With r²SCAN, we obtain for orthorhombic GdIn in No. 47 a nearest-neighbour Gd–In distance of 3.33 angstrom.

Calculations on monoclinic Ca4RuGa in No. 15 with r²SCAN yield a spectral width of the hyperbolic regime of 0.00 eV and an average interband contribution to Im(ε) in the 800–2500 nm range of 32.

Calculations on trigonal K2SnS6O21 in No. 147 with r²SCAN yield a n(K 3p) per atom summed over filled states of 6.0, a band center ε_3p − E_VBM of occupied K states of -10.05 eV, a n(Sn 5s) per atom summed over filled states of 0.6, a band center ε_5s − E_VBM of occupied Sn states of -9.03 eV, a n(Sn 5p) per atom summed over filled states of 1.0 and a band center ε_5p − E_VBM of occupied Sn states of -6.76 eV.

Calculations on KTlPo2 in I4/mcm with HSE06 yield a computed band gap of 0.00 eV.

With r²SCAN, we obtain for tetragonal V3Cr5 in No. 123 a normalized volume derivative of the magnetic moment, (V/M)(dM/dV) of 3.49 and a hydrostatic bulk modulus of 116 GPa.

With r²SCAN+rVV10, we obtain for orthorhombic CH2ClI in No. 33 a nearest-neighbour C–H distance of 1.08 angstrom, a nearest-neighbour C–Cl distance of 1.77 angstrom and a nearest-neighbour C–I distance of 2.15 angstrom.

With HSE06, we obtain for tetragonal Fr2Rb2OAt2 in No. 139 a computed direct gap E_g^dir of 1.78 eV, a bandgap calculated with spin–orbit coupling (SOC) of 1.76 eV and a computed smallest direct gap including spin–orbit coupling (SOC) of 1.76 eV.

Calculations on cubic SrNi3P3 in No. 223 with r²SCAN yield a n(Ni 3d) per atom summed over filled states of 8.8, a mean energy of the filled nickel 3d states measured from the Fermi level of -2.51 eV, a n(P 3p) per atom summed over filled states of 3.9 and a mean energy of the filled phosphorus 3p states measured from the Fermi level of -3.91 eV.

Calculations on orthorhombic SrLaAgTe3 in No. 62 with r²SCAN+rVV10 yield a ⟨q_Bader⟩(Ag) of -0.02 e, a ⟨q_Bader⟩(Sr) of 1.51 e, a ⟨q_Bader⟩(La) of 1.73 e and a ⟨q_Bader⟩(Te) of -1.07 e.

Calculations on monoclinic K2BiInO4 in No. 10 with r²SCAN + spin-orbit coupling yield a spin splitting ΔE_VB of 0.00 meV, a VB spin-splitting coefficient α of 0.00 eV Å, a CB spin splitting of 0.00 meV and a spin-splitting coefficient α_CB of 0.00 eV Å.

With r²SCAN, we obtain for Cs3BeF5 in I4/mcm a pressure coefficient of the band gap dE_g/dP of 165 meV/GPa, a computed volumetric deformation potential of the energy gap of -4.60 eV, a computed direct band gap deformation potential ∂E_g,dir/∂ln V of -4.60 eV and a hydrostatic bulk modulus of 27.8 GPa.

Calculations on tetragonal ZrPd5Sn in No. 123 with r²SCAN yield an average Bader volume of Zr of 12.4 Å3, an average Bader volume of Pd of 18.2 Å3 and an average Bader volume of Sn of 18.0 Å3.

Calculations on orthorhombic ZnPd(NH3)4(C2O4)2·4H2O in No. 23 with r²SCAN+rVV10 yield a n(Pd 4d) per atom summed over filled states of 8.7, a band center ε_4d − E_VBM of occupied Pd states of -1.06 eV, a n(C 2p) per atom summed over filled states of 1.9, a band center ε_2p − E_VBM of occupied C states of -6.58 eV, a n(O 2p) per atom summed over filled states of 4.9 and a band center ε_2p − E_VBM of occupied O states of -3.88 eV.

With r²SCAN, we obtain for monoclinic RaLaZnRuO6 in No. 8 a magnitude of m_s(Ru) with SOC of 1.50 μ_B and a magnitude of m_s(O) with SOC of 0.12 μ_B.

Calculations on orthorhombic YSc2S4 in No. 63 with r²SCAN yield a n(Y 4d) per atom summed over filled states of 1.8, a n(Sc 3d) per atom summed over filled states of 1.7, a n(S 3p) per atom summed over filled states of 4.8 and a mean energy of the filled sulfur 3p states measured from the Fermi level of -4.84 eV.

With r²SCAN+rVV10, we obtain for orthorhombic C12H8Br2O in No. 37 a m*_h,b of 1.2 m_0, a hole effective mass along c of 11 m_0 and a hole effective mass along the a axis of 13 m_0.

With r²SCAN, we obtain for tetragonal RaSrPdO2F2 in No. 107 a cell volume per atom of 16.7 Å³ per atom.

Calculations on C9H9NO2 in P-1 with r²SCAN+rVV10 yield an electron mass 15° off the [011] direction of 1.4 m_0, an electron mass 26° off the [101] direction of 3.4 m_0 and an electron mass 9° off the [11−1] direction of 5.8 m_0.

With r²SCAN+U, we obtain for triclinic Na4Cu(P3O9)2·4H2O in No. 2 a nearest-neighbour H–O distance of 0.97 angstrom, a nearest-neighbour P–O distance of 1.48 angstrom, a nearest-neighbour Cu–O distance of 1.95 angstrom and a nearest-neighbour Na–O distance of 2.31 angstrom.

With r²SCAN, we obtain for rhombohedral KSn2(PO4)3 in No. 167 a B/G of 2.60, a P-wave velocity V_P of 7.28 km s⁻¹, a transverse speed of sound of 3.67 km s⁻¹, an average sound velocity of 4.12 km s⁻¹, a Θ_D of 510 K and a κ_L,min of 1.4 W m⁻¹ K⁻¹.

Calculations on monoclinic C4H10Cl2N2NiO2 in No. 14 with r²SCAN+rVV10 yield an E_hull of 186 meV atom⁻¹, a cohesive energy E_c of 4.16 eV atom⁻¹ and a D_calc of 1.78 g/cc.

With r²SCAN, we obtain for monoclinic NaSr2IrO6 in No. 14 a nearest-neighbour Ir–O distance of 1.89 angstrom, a nearest-neighbour Na–O distance of 2.24 angstrom and a nearest-neighbour Sr–O distance of 2.50 angstrom.

Calculations on tetragonal Ca2IrInC in No. 123 with r²SCAN yield a density of states at the Fermi energy including spin-orbit interaction of 0.23 per eV per atom.

Calculations on Ra3CaPb2O6 in P-3m1 with r²SCAN yield an O-site V_zz of 5.39 ×10²¹ V/m², an EFG asymmetry parameter η at the O site of 0.40, a magnitude of the O quadrupole coupling constant of 3.34 MHz and a highest ν_NQR(O) of 0.972 MHz.